Simulation summary

Within PET-OMat-S (machine-learned potential), CuHg₂GaSe₄ in Fmm2 is found to have a ΔE relative to the I4̄ configuration of 12.30 meV atom⁻¹.
MgZn₂HgSe₄ in Ama2 was studied in DFT-HSE06, where its ΔE relative to the I4̄ configuration equals 2.634 meV atom⁻¹.
Within TPSS, MgAl₂Se₄ in Aem2 (remark: doubtful: it includes the strain energy of another functional's geometry) is found to have a ΔE relative to the I4̄ configuration of 19.02 meV atom⁻¹.
MgBeSnPbAs4 in C2 (C2 order) was studied in DFT-PBEsol, where its ΔE relative to the I4̄ configuration equals -5.639 meV atom⁻¹.
Within DFT (LDA), Ag₂CuAsSe₄ in Aem2 (remark: doubtful: it includes the strain energy of another functional's geometry) is found to have a ΔE relative to the I4̄ configuration of 42.32 meV atom⁻¹.
Within r2SCAN+D4, MgCdSi₂As₄ in Aem2 (remark: doubtful: it includes the strain energy of another functional's geometry) is found to have a ΔE relative to the I4̄ configuration of 51.69 meV atom⁻¹.
Within DFT-r2SCAN, Zn₄SeSTe₂ in Ama2 is found to have a ΔE relative to the I4̄ configuration of 7.945 meV atom⁻¹.
Ag₂MnGaSe₄ in Fmm2 was studied in DFT-r2SCAN (remark: doubtful: it includes the strain energy of another functional's geometry), where its ΔE relative to the I4̄ configuration equals 9.913 meV atom⁻¹.